DFT results

When Pd1 Ru1 Zr4 in I422, tetragonal is calculated with r2SCAN, the ΔEf is -0.40 eV per atom.
When Ir1 Ni2 in Cmcm, orthorhombic is calculated with PBEsol, the shear modulus μ is 127 GPa and the Young's modulus E is 331 GPa.
When Ga16 S31 Sr8 in P1, triclinic is calculated with HSE06, the calculated bandgap energy is 2.80 eV.
When Be1 Mg1 O2(1 1 0) in I4̄2d, tetragonal is calculated with r2SCAN, the surface formation energy is 1.37 J m⁻².
When a neutral O vacancy in Na4TeO5 in P-1 (O-rich) is calculated with r²SCANh, the formation enthalpy is 3.10 eV.
When pyrochlore Bi2Sn2O7 in Fd-3m is calculated with HSE06, the electron Fermi-surface complexity factor calculated with the HSE06 hybrid functional is 0.9, the HSE06 electron effective mass along the lightest direction is 0.48 m0, the HSE06 electron effective mass along the heaviest direction is 0.48 m0, the minimum vertical separation between the two lowest conduction bands near the CBM (HSE06) is 0.32 eV, the assured Fermi surface complexity factor for electrons from HSE06 is 0.9 and the assured electron density-of-states effective mass (HSE06) is 0.46 m0.
When MgAu2 in Cmcm is calculated with r2SCAN, the total magnetic moment per atom is 0.00 μB/atom.
We ran r²SCAN+rVV10 on Ca2 Fe7 O11 in C2/m, monoclinic and found that its theoretical density is 5.18 g/cc, its E_hull (compound itself excluded from the hull) is 22 meV atom⁻¹, its atomization energy per atom is 5.48 eV per atom and its density of states at the Fermi energy is 0.23 per eV per atom.
When KLaO2 in R-3m is calculated with r2SCAN, the shear modulus μ is 39 GPa and the Young's modulus E is 98 GPa.
When Ag1 In1 Te4 Zn2 in I4̄2m, tetragonal is calculated with r²SCAN+rVV10, the theoretical density is 5.85 g/cc, the E_hull (compound itself excluded from the hull) is 10 meV atom⁻¹ and the atomization energy per atom is 2.82 eV per atom.
When ordered Hf₀.₈Zr₀.₂N(0 0 1) in I4/m, tetragonal is calculated with r2SCAN (remark: on (001), N next to Hf, H to Hf and N), the r2SCAN E_act for NH₃_ads dissociation is 0.95 eV and the ETS(NH₃ dissociation, r²SCAN) is -0.076 eV.
We ran the study of adsorption in BEEF-vdW (on RPBE's structures) on Cr3Si-type Nb₃Pt(2 1 1) and found that its BEEF-vdW error estimate for E_ads(H) is 0.06 eV.
When Ag1 Ir1 Lu2 in Fm3̄m, cubic is calculated with r²SCAN+rVV10, the mean atomic volume is 19.7 A^3/atom.
We ran PBEsol on the (11-26) surface of Ti9C2N4 in P-3c1 and found that its work function φ is 3.43 eV.
We ran r2SCAN on O8 Sr6 Zr1 in Fm3̄m, cubic and found that its theoretical density is 4.74 g/cc, its E_hull (compound itself excluded from the hull) is 19 meV atom⁻¹ and its atomization energy per atom is 5.77 eV per atom.
We ran r2SCAN on Lu2MoO6 in C2/c and found that its mean atomic volume is 12.2 A^3/atom.